First-principles data

Q: What does r2SCAN give for CuCr₅Se₈ (space group F4̄3m) (under biaxial strain of -1.2% in the (001) plane)?
A: The mass density is 5.546 g/cm³, the mean nearest-neighbor separation is 2.442 Å, the shortest Cr–X distance (X in the first shell) is 2.431 Å, the maximum first-shell bond length around chromium is 2.555 Å and the strain perpendicular to the (001) plane is 1.654 %.

Q: What does PBEsol give for Hf₅Fe₄Ge (space group P4/mmm)?
A: The mass density is 12.71 g/cm³, the mean nearest-neighbor separation is 2.697 Å, the lattice parameter a is 3.042 Å, the c-axis lattice parameter is 16.78 Å and the mean distance d_avg of the 14 nearest atoms from the Ge site is 3.107 Å.

Task: estimate the r2SCAN result for Cu₂Bi₂O₇ (space group C2/m).
Answer: mass density 6.784 g/cm³, mean nearest-neighbor separation 1.999 Å, lattice parameter a 6.666 Å, cell length b 9.061 Å, c-axis lattice parameter 5.340 Å and lattice angle β of the conventional cell 94.31 deg

As measured, As4S3 (dimorphite II, Pnma) has a density of 3.6 g/cm³.
Q: What does r²SCAN+D3(BJ) give for As₄S₃ (space group R3̄m)?
A: The mass density is 4.472 g/cm³, the mean nearest-neighbor separation is 2.512 Å, the lattice parameter a is 3.630 Å, the c-axis lattice parameter is 77.28 Å and the average first-shell bond length around the As site is 2.549 Å.

In experiments on PbS (galena, Fm-3m), the density is 7.58 g/cm³.
Task: estimate the r²SCAN+rVV10 result for PbS (space group I4/mmm).
Answer: mass density 7.565 g/cm³, mean nearest-neighbor separation 2.971 Å, lattice parameter a 4.204 Å, c-axis lattice parameter 5.942 Å and mean distance d_avg of the 5 nearest atoms from the Pb site 2.972 Å

Q: What does PBEsol give for Ni₈N (space group Fm3̄m) (uniaxial [001] strain of +0.5%)?
A: The mass density is 8.892 g/cm³, the mean nearest-neighbor separation is 1.984 Å, the shortest N–X distance (X in the first shell) is 1.831 Å, the maximum first-shell bond length around nitrogen is 1.835 Å and the average Poisson strain is -0.189 %.

Q: What does r²SCAN+D3(BJ) give for C₈H₆I₄ (space group P1̄)?
A: The mass density is 3.347 g/cm³, the mean nearest-neighbor separation is 1.390 Å, the lattice parameter a is 4.441 Å, the cell length b is 7.737 Å, the c-axis lattice parameter is 9.257 Å and the average first-shell bond length around the I site is 2.153 Å.

Q: What does r²SCAN+rVV10 give for BAl₅N₅Sb (space group P3m1)?
A: The mass density is 3.751 g/cm³, the mean nearest-neighbor separation is 1.877 Å, the lattice parameter a is 3.098 Å, the c-axis lattice parameter is 17.98 Å and the average first-shell bond length around the B site is 1.450 Å.